DFT results

According to LAK on r2SCAN geometries, an O atom (bonded to 2 In and 2 Ga; 3.70 Å from the defect) at an O vacancy (charge 0; the missing O was bonded to 3 Ga; nearest metals Ga at 1.7 Å, Ga at 1.9 Å, Ga at 2.4 Å, Ga at 2.8 Å and Zn at 3.3 Å) in InGaZnO$_{4}$ (amorphous, quench rate = 3 K/ps) (remark: such values missed their lab check; a learned potential made the glass) has an oxygen-17 quadrupolar coupling C_Q of 2.84 MHz.